Computed values

Formula; Case; Functional; Remark; (+1/0) charge transition level above the VBM of amorphous La2O3 [eV]
hydrogen interstitial near the heterointerface of an amorphous La2O3 film on amorphous HfO2; on the a-La2O3 side, 6.3 Å from interface 2, bonds: 1 O at charge +1, 4 La at charge -1; r²SCAN; "one site in one model; a metastable level in HSE06; the H stays a proton, with its electrons on the stack's own atoms; the same calculation in HSE06 missed its lab check"; 3.36